## Ba2LaCu5S6 (barium lanthanum copper sulfide) (space group C2/m)
DFT-r2SCAN results
electron mass (along b): 0.42 m_e
electron mass (at 3° from the normal to the bc plane): 0.84 m_e
electron mass (at 3° from c): 4.6 m_e